First-principles data

AMSET (on r²SCAN's bands) gives HgIn2Te3I2 in C2, No. 5 (light: sun, lifetime: 1, gap: HSE06, bands: semilocal) a mobility of electrons in the cell of 93.8 cm²/(V s) and a mobility of holes in the cell of 17.2 cm²/(V s). AMSET (on r²SCAN's bands) gives chalcopyrite LiInSe2 (light: 450, lifetime: 1, gap: HSE06, bands: semilocal) a mobility of electrons in the cell of 115.8 cm²/(V s) and a mobility of holes in the cell of 16.5 cm²/(V s). AMSET (on r²SCAN's bands) predicts that massicot (PbO) (light: 450, lifetime: 1, gap: G0W0, bands: semilocal) has a mobility of electrons in the cell of 74.8 cm²/(V s) and a mobility of holes in the cell of 2.5 cm²/(V s). AMSET (on r²SCAN's bands) gives Ca2AsI in R-3m (light: 450, lifetime: 1, gap: G0W0, bands: semilocal) a mobility of electrons in the cell of 25.5 cm²/(V s) and a mobility of holes in the cell of 7.0 cm²/(V s). AMSET (on r²SCAN's bands) gives HgZn2In4Se9 in P1, No. 1 a mobility of electrons in the cell of 284.3 cm²/(V s) and a mobility of holes in the cell of 28.4 cm²/(V s). AMSET (on r²SCAN's bands) predicts that TlPb2BiO4 in Pmn2_1, No. 31 (light: 405, lifetime: 1, gap: HSE06, bands: semilocal) has a mobility of electrons in the cell of 47.6 cm²/(V s) and a mobility of holes in the cell of 3.7 cm²/(V s). AMSET (on r²SCAN's bands) predicts that Zn8Se7S in F-43m (light: 520, lifetime: 1, gap: HSE06, bands: semilocal) has a mobility of electrons in the cell of 442.6 cm²/(V s) and a mobility of holes in the cell of 40.7 cm²/(V s). AMSET (on r²SCAN's bands) predicts that Na3GaAs2 in Ibam, No. 72 (light: sun, lifetime: 1, gap: G0W0, bands: semilocal) has a mobility of electrons in the cell of 25.7 cm²/(V s) and a mobility of holes in the cell of 7.2 cm²/(V s).